YCuAlP (space group #115) by r2SCAN+rVV10 -> heat of formation -1.02 eV atom⁻¹
Cu3Al20Sb21 (space group P1) by HSE -> calculated VBM–CBM gap 1.17 eV
CaSn₂As₂ (space group #166) by r2SCAN+rVV10 -> total magnetic moment per atom 0.00 μ_B/atom
InGaSe (space group #12) by r2SCAN+rVV10 -> total magnetic moment per atom 0.00 μ_B/atom
TiRuO₄ (space group #88) by HSE -> HSE06 mean altermagnetic band splitting 0.117 eV
Gd4O5 (space group Immm) by r²SCAN -> mass density 9.12 g/cc, energy above the lowest-energy combination of other phases 168 meV/atom, cohesive energy of the solid 6.64 eV atom⁻¹, density of states at the Fermi level 0.14 per eV per atom
Ni₆CrO₈ (space group #225) by r2SCAN+U -> mean atomic volume 9.7 A^3/atom
Fe₂₁Ti₉O₄₀ (space group #1) by r2SCAN+U -> shear modulus G 56 GPa, modulus of elasticity 152 GPa
Sr₂AlAsO₆ (space group #186) by r²SCAN -> mean atomic volume 11.4 A^3/atom
CrAl15C12 (space group R3m) by GGA-PBEsol (remark: the magnetic order is undecided) -> maximum atomic magnetic moment μ_max 1.82 μ_B, J_s 0.10 T, spin polarization ratio at the Fermi energy (absolute value) 55 %, energy by which FM order is favored over the best competing order 2 meV per magnetic atom
alpha-B (space group R-3m) by r²SCAN -> calculated VBM–CBM gap 1.61 eV [experimental value: B (phase not stated): band gap 1.55 eV (298 K)]
Ti₅V₂N₈ (space group #12) by r2SCAN-L -> total magnetic moment per atom 0.00 μ_B/atom